Computed values

nickel gallium phosphide Ni7GaP2 [I4/mmm] | HSE06 | density of states within about 0.4 eV of the Fermi level: 0.297 states/eV per atom
FeGa intermetallic [R-3m], osmium dopant on an iron site (Os_{Fe}) (site 2 of 3), on 1 of 13 sublattice sites | r2SCAN | density of states within about 0.4 eV of the Fermi level: 0.515 states/eV per atom | spin polarisation near the Fermi level: -39.59 % | net spin moment of the cell: 28.03 μB | largest spin moment on one atom: 2.628 μB
moncheite (PtTe2) | r2SCAN-L | density of states within about 0.4 eV of the Fermi level: 0.372 states/eV per atom
Ta3RhCo8 [P2/m] | HISS | density of states within about 0.4 eV of the Fermi level: 0.340 states/eV per atom
yttrium iridium boride Y3Ir7B2 [C2/m], neutral boron vacancy defect (Vac_{B}), 36-atom supercell | HSE06 | density of states within about 0.4 eV of the Fermi level: 0.605 states/eV per atom
rhodium nickel boride Rh3NiB2 [C2/m], neutral nickel vacancy defect (Vac_{Ni}), 36-atom supercell | r2SCAN-L | density of states within about 0.4 eV of the Fermi level: 0.645 states/eV per atom
CuMn2Ge2 [P2/c], Ga substituting for Ge (6-fold site), 1 in 12 | BEEF-vdW | density of states within about 0.4 eV of the Fermi level: 0.556 states/eV per atom | spin polarisation near the Fermi level: -6.99 % | net spin moment of the cell: 21.01 μB | largest spin moment on one atom: 2.015 μB
Ir2Zn2Ga intermetallic [P4/mbm] | PBEsol | density of states within about 0.4 eV of the Fermi level: 0.291 states/eV per atom
Y4GeBiSe2 [P2/m], tin dopant on a bismuth site (Sn_{Bi}), on 1 of 4 sublattice sites | PBEsol | density of states within about 0.4 eV of the Fermi level: 0.269 states/eV per atom
MgZr3Pt2PdAl2 [Cm], neutral aluminum vacancy defect (Vac_{Al}), 27-atom supercell | r2SCAN+SOC | density of states within about 0.4 eV of the Fermi level: 0.575 states/eV per atom
CV2 [P-3m1], bismuth dopant on a vanadium site (Bi_{V}), on 1 of 18 sublattice sites | HSE06 | density of states within about 0.4 eV of the Fermi level: 0.375 states/eV per atom
Hf2MoRu intermetallic [P4/mmm], neutral boron interstitial (B_{i}), 32-atom supercell | N12 | density of states within about 0.4 eV of the Fermi level: 0.786 states/eV per atom
magnesium palladium antimonide Mg3Pd4Sb [R-3m] | r2SCAN+SOC | density of states within about 0.4 eV of the Fermi level: 0.290 states/eV per atom
B2 MnPd [Pm-3m], cobalt dopant on a palladium site (Co_{Pd}), on 1 of 16 sublattice sites | PBEsol | density of states within about 0.4 eV of the Fermi level: 0.642 states/eV per atom | net spin moment of the cell: 0.001 μB | largest spin moment on one atom: 3.823 μB
Hf5Ru6Sn intermetallic [Immm], neutral boron interstitial (B_{i}), 24-atom supercell | r2SCAN | density of states within about 0.4 eV of the Fermi level: 0.295 states/eV per atom
nickel gold sulfide Ni4AuS8 [F-43m], indium dopant on a gold site (In_{Au}), on 1 of 4 sublattice sites | vdW-DF-cx | density of states within about 0.4 eV of the Fermi level: 0.592 states/eV per atom
lanthanum platinum indium silicide La2Pt3InSi4 [C222] | r2SCAN+SOC | density of states within about 0.4 eV of the Fermi level: 0.301 states/eV per atom
α-Ta2C [P-3m1], tin dopant on a tantalum site (Sn_{Ta}), on 1 of 18 sublattice sites | optB88-vdW | density of states within about 0.4 eV of the Fermi level: 0.284 states/eV per atom
Ta4SbS7 [P-6m2], mid pair | r2SCAN+D3(BJ) | density of states within about 0.4 eV of the Fermi level: 0.481 states/eV per atom | interaction energy of the pair (negative for attraction): -0.115 eV
hafnium zirconium nitride HfZr2N3 [P-6m2] | PBEsol | density of states within about 0.4 eV of the Fermi level: 0.245 states/eV per atom
ruthenium oxide RuO2 [Pa-3] | SOGGA | density of states within about 0.4 eV of the Fermi level: 0.523 states/eV per atom
W2TiSi2C5 [R3m], neutral titanium antisite on the tungsten site (Ti_{W}) (site 2 of 2), 40-atom supercell | HSE12s | density of states within about 0.4 eV of the Fermi level: 0.259 states/eV per atom
Sr2Pt3AgGe4 [C222], In substituting for Ge (site 3 of 3), 1 in 12 | PBEsol | density of states within about 0.4 eV of the Fermi level: 0.444 states/eV per atom
Fe2NiGa intermetallic [F-43m], neutral gallium antisite on the nickel site (Ga_{Ni}), 32-atom supercell | r2SCAN | density of states within about 0.4 eV of the Fermi level: 0.469 states/eV per atom | spin polarisation near the Fermi level: -23.47 % | net spin moment of the cell: 41.6 μB | largest spin moment on one atom: 2.823 μB